nitrogen vacancy near the Al2O3/Al0.25Ga0.75N(0001) interface (4.0 Å inside Al0.25Ga0.75N from interface 1, where its Ga face (0001) meets Al2O3, site with bonds to 2 Al and 2 Ga) was studied in HISS (remark: one site in one model; shallow levels aren't counted), where its lowest-energy charge state with the Fermi level at the Al0.25Ga0.75N valence band edge equals 3 e and its most stable defect charge when the Fermi energy is at the bottom of the Al0.25Ga0.75N conduction band equals -1 e.
Within HISS, an N vacancy near the interface of Si3N4 on the polar faces of Al0.25Ga0.75N (2.3 Å into the amorphous Si3N4 from interface 2, the N face, (000-1), of Al0.25Ga0.75N against Si3N4, at a site bonded to 3 Si) (remark: one site in one model; shallow levels aren't counted; includes a wider rearrangement of the stack; the defect moves or rebonds away from this site) is found to have a lowest-energy charge state with the Fermi level at the Al0.25Ga0.75N valence band edge of 3 e and a most stable defect charge when the Fermi energy is at the bottom of the Al0.25Ga0.75N conduction band of -1 e.